Simulation summary

Compound; Space group; Case; Functional; ΔV/V [%]
Mo2TaN3; P-3m1; under 3 GPa pressure; DFT (r2SCAN); -0.864
Al4Ba; I4/mmm; under 2 GPa pressure; DFT (r2SCAN); -3.388
CdMgNF; P3m1; under 6 GPa pressure; DFT (PBEsol); -6.361
SnPbSb2; R3m; under 3 GPa pressure; PBE+D3(BJ); -13.50
ScNbFe4; P-6m2; at 2.5 GPa; DFT (PBE); -1.610
SbTaAs2Cl2; P3m1; under 4 GPa pressure; PBE+D3(BJ); -8.208
VTaSe5; I4mm; under 1 GPa pressure; DFT (PBEsol); -2.185
ordered Mg3Sb1.5As0.5; R-3m; under 2 GPa pressure; DFT (r2SCAN); -3.929
ordered Sn0.2Si0.8C; I-4m2; under 10 GPa pressure; DFT (PBEsol); -4.426
AlNi2PtCu4; R-3m; under 3 GPa pressure; DFT (PBEsol); -1.524
ordered Mg0.5Cd0.5SnO3; R3; under 6 GPa pressure; DFT (PBE); -4.188
InBN2; R3m; at 2 GPa; DFT (PBE); -1.247